First-principles data

| crystal | symmetry | case | lab value | method | remark | magnetic moment [μB/atom] |
|---|---|---|---|---|---|---|
| tetragonal Ni4FePt3 | I4/mmm, tetragonal | - | - | r²SCAN | - | 0.94 |
| orthorhombic In2CrO5 | Cmcm, orthorhombic | - | - | r²SCAN | - | 0.25 |
| tetragonal barium manganese arsenide (BaMn2As2) | I4/mmm, tetragonal | spins alternating (001) planes | - | GGA-PBE | - | 0.00 |
| tetragonal CaPdCoSb2 | I-4m2, tetragonal | on the lattice of CaPdCoAs2 | - | GGA-PBE | - | 0.00 |
| orthorhombic LaCo5 | Cccm, orthorhombic | -3.6% uniaxial strain along [010] | unstrained LaCo5 (P6/mmm): saturation moment per atom = 1.22 μB | GGA-PBEsol | - | 1.09 |
| TiOHCl | Pmm2 | +1.6% biaxial strain in the (001) plane, other dimensions held | - | GGA-PBEsol | - | 0.31 |
| orthorhombic MnCu7Sb4 | Amm2, orthorhombic | -2% uniaxial strain along [001] | - | GGA-PBE | - | 0.27 |
| LiAgFeTe2 | C2/m | at 6 GPa | - | SCAN | not the ground state | 0.61 |
| Li5VF8 | Cmmm | - | - | PBE+U | - | 0.14 |
| cubic double perovskite Sr2MnMoO6 | - | - | - | LDA+U | - | 0.50 |
| tetragonal MnCoPd3Cu3 | P-4m2, tetragonal | - | - | GGA-PBEsol | - | 0.83 |
| orthorhombic Fe3Co2Ni7 | Pmm2, orthorhombic | +1.2% biaxial strain in the (001) plane | - | GGA-PBEsol | - | 1.32 |
| orthorhombic Fe7Pt8Mn | Cmmm, orthorhombic | - | - | AM05 | - | 1.64 |
| rhombohedral Gd2SeP | R-3m, rhombohedral | - | - | GGA-PBE | - | 0.00 |
| CsCl-type cobalt monosilicide | - | at 1.5 GPa | - | GGA-PBE | - | 0.32 |
| cubic Co3Fe | Pm-3m, cubic | - | - | r²SCAN | - | 2.04 |
| monoclinic Ti2NbVO8 | C2/m, monoclinic | - | - | SCAN | - | 0.17 |
| monoclinic VSnS4 | C2/m, monoclinic | +0.8% uniaxial strain along [001] | - | LDA | - | 0.00 |
| tetragonal Fe2CoNi | P4/mmm, tetragonal | - | - | GGA-PBEsol | - | 1.78 |
| tetragonal MnWAl2 | P4/mmm, tetragonal | on the lattice of MnFeAl2 | - | GGA-PBEsol | - | 0.61 |
| FeRhGe | P-62m | - | - | LAK | - | 1.02 |
| VCu4In | P63mc | - | - | GGA-PBE | - | 0.43 |
| rhombohedral GdYBi2 | R-3m, rhombohedral | on the lattice of GdYSb2 | - | r²SCAN | - | 1.75 |
| orthorhombic V4Sb2O9 | Pbam, orthorhombic | - | - | r²SCAN | - | 0.53 |